Calculated properties

## C5F2Y2Zr4 [R-3m]
r2SCAN+rVV10 results
elastic shear modulus: 106 GPa
Young's modulus E: 255 GPa

## O9Ti2V2 [C2/m]
r2SCAN+rVV10 results
elastic shear modulus: 39 GPa
Young's modulus E: 99 GPa

## Pd3Ti [P6_3/mmc]
r²SCAN results
elastic shear modulus: 65 GPa
Young's modulus E: 175 GPa

## Cd2ClHHgO3 [C2/m]
r2SCAN+rVV10 results
elastic shear modulus: 13 GPa
Young's modulus E: 34 GPa